Simulation summary

Crystal & Space group & Case & Method & Remark & Result \\
\hline
Sc₂GaF₉ & P-3m1 & - & GLLB-SC & doubtful & harmonic mean of the directional hole effective masses 3.557 m₀ \\
BaNiPb₂ & Cmcm & under uniaxial strain of -1% in the [100] direction & hybrid DFT (HSE06) & - & near-Fermi-level density of states (DOS, window half-width ≈ 0.2 eV) 0.508 states/eV per atom; strain energy Es 0.433 meV atom⁻¹; axial stress under uniaxial loading (tensile positive) -0.564 GPa \\
Au5Zn4Al & P4/mmm & on the lattice of Pd5Zn4Al & DFT (r2SCAN) & - & nearest-neighbor distance averaged over all atoms 2.623 angstrom; mean distance between the gold site and the 14 closest atoms 2.804 angstrom \\
ScNbMnFe & P-43m & - & MACE-MPA-0 (machine-learned potential) & - & vt (polycrystal) 2.918 km/s; elastic-constant Debye temperature TD 392.6 K \\